the reaction Ru(C6H6)(tmm)* → Ru(CH2C(CH)CH2)(C6H6)* + H* on Ru(0001) (tmm: trimethylenemethane) was studied in harmonic transition-state theory on r²SCAN+rVV10//rev-vdW-DF2 (remark: the same calculation in rev-vdW-DF2 missed its lab check on barriers), where its log10(kf/s⁻¹) at 200 °C equals 7.0, its log10(kf/s⁻¹) at 300 °C equals 7.9, its log10(kf/s⁻¹) at 400 °C equals 8.6, its log10 of the reverse rate coefficient in s⁻¹ per surface site at 300 °C, for unit coverages of the reacting species equals -16.2 and its log10 of the reactive sticking probability at 300 °C equals 0.0. Within transition-state theory on r²SCAN+rVV10 (no better than guessing on published processes), the initial uptake of HfCl4 after the inhibitor benzenethiol (100 Pa; a layer with a one-molecule gap in each cell wherever it stays) on bare W(110) versus amorphous Si3N4 with 4.3 NH2 and 4.3 NH per nm² (precursor at 10 Pa) (remark: this method missed its lab check on sticking probabilities; first steps on ideal surfaces, not a film's selectivity; one patch of a glass that a learned potential made; the slab has a lower form; this approach missed its lab check on selectivity; uptake on Si3N4 may be too high; uptake on W(110) may be too high) is found to have a decadic logarithm of the uptake rate ratio r(W(110))/r(Si₃N₄) at 150 °C of 0.0, a decadic logarithm of the uptake rate ratio r(W(110))/r(Si₃N₄) at 250 °C of 0.0 and a decadic logarithm of the uptake rate ratio r(W(110))/r(Si₃N₄) at 350 °C of 0.0. Within r²SCAN with HSE06 band edges, As on O's site in anatase TiO2 (space group I41/amd) (remark: a charge may not be stable; a further charge may be stable; this method missed its lab check) is found to have a minimum stable charge q_min of -1 e. the aqueous cleavage of the Si-Cl bond of Si(OSiH3)3-Cl (a cluster model of SiO2 with leftover Cl) by water (helped by HF) (1 M etchant, 3 more waters treated explicitly, associative channel) was studied in LC-ωPBE-D3(BJ)/SMD//B3LYP-D4 (remark: this method missed its lab check), where its ΔG of the reactant complex vs. separated reactants (25 °C) equals 34.5 kJ/mol, its Gibbs free energy of the first transition state (Si-O bond formation) relative to the separated reactants at 25 °C equals 61.1 kJ/mol, its Gibbs energy of the addition intermediate at 25 °C measured from the isolated reactants equals 54.5 kJ/mol and its Gibbs free energy change from the separated reactants to the product complex at 25 °C equals 4.3 kJ/mol. Within r²SCAN+rVV10, the reaction Co* + Cl* + C2H6(g) → Co(C2H5)* + HCl(g) at a top Co atom (originally bonded to 5 Cl) on (101̄4) CoCl₂ (1.49 nm^2 surface supercell) (remark: not checked against measurements; another spin state is close in energy; its electronic state is in doubt) is found to have a ligand uptake energy (negative = exothermic) of 2.43 eV. The reaction OH* + CF3COOH → O2CCF3* + H2O (surface group's replacement) on hydroxylated rutile-phase SnO₂(110) bearing 4.7 terminal and 4.7 bridging OH groups per nm² (periodic surface cell, 1.29 nm²) was studied in r²SCAN+rVV10 (remark: sensitive to the slab's thickness), where its zero-point energy correction to the activation energy from the adsorbed state equals 0.00 eV, its change in the transition-state energy on including ZPE, versus separated reactants equals 0.02 eV, its change in the pre-reaction adsorption energy on including ZPE equals 0.02 eV and its difference in zero-point energy between the separated products and the separated reactants (products minus reactants) equals -0.09 eV. Within r²SCAN+rVV10//rev-vdW-DF2, the elementary step *SiBrI₂ → *SiBrI + *I on the Si/Ti-terminated (131) facet of TiSi₂ (C54 structure, a < b < c) (remark: not checked against measurements; a bond is so stretched that an adsorbate may be little more than its pieces) is found to have an energy of reaction with all species adsorbed separately of -1.39 eV. O in place of one Co atom 0.9 Å below the Co/Si-terminated CoSi(100) surface (O relaxes off the site) was studied in r²SCAN+rVV10 on rescaled rev-vdW-DF2 geometries (remark: the same calculation in rev-vdW-DF2 missed its lab check on pure metals; the slab may have a lower magnetic state; the clean slab may be magnetic), where its reaction energy for replacing one Co with O, consuming H₂O(g) and forming H₂(g) and ferromagnetic Co(s) equals 0.33 eV. Within r2SCAN, C54 TiSi2(001) under a thin melt-quenched SiC layer (layer of 45 atoms per nm², mean of 2 samples, 157 Å² surface cell, with a the shortest axis and c the longest) (remark: a learned potential made the layer; the bare face reconstructs in this cell) is found to have an average interfacial Si-C bond length (added atoms to substrate) of 1.90 Å, an average length of the Si–Si bonds joining the added atoms to the substrate of 2.53 Å, an average interfacial Ti-C bond length (added atoms to substrate) of 2.35 Å and an average interfacial Ti-Si bond length (added atoms to substrate) of 2.73 Å. the reaction Ti(N(CH3)2)3Cp(NH)* → Ti(N(CH3)2)2Cp(NH)* + N(CH3)2* on N/Ti-terminated TiN(100) was studied in RPBE//rev-vdW-DF2 (remark: this method puts whole depositions too far uphill), where its energy of reaction with all species adsorbed separately equals -1.30 eV. An ordered alloy with P substituting for 1 of 8 N atoms in aluminum nitride (AlN) (space group P6₃mc) (WZ structure, P3m1 Al₈N₇P cell, charge state q = 0, tension ∥ [0001], other σij = 0) was studied in PBEsol, where its true stress at 1% elongation equals 2.79 GPa, its true stress at 2.5% elongation equals 7.05 GPa, its true stress at 5% elongation equals 14.1 GPa, its true stress at 7.5% elongation equals 20.7 GPa, its true stress at 10% elongation equals 26.4 GPa and its true stress at 12% elongation equals 29.3 GPa. Within RPBE on r²SCAN+rVV10 geometries, a metal-ferroelectric-metal stack of (111)-oriented Pca2_1 ZrO₂ and Rh(111) electrodes at zero bias (6 cation layers thick, fcc Rh strained to match the film, abrupt interfaces, single domain, polarization referenced to cubic fluorite) (remark: not checked against measurements) is found to have an out-of-plane electric field E_film (negative if opposed to the polarization P) of 0.7 MV/cm.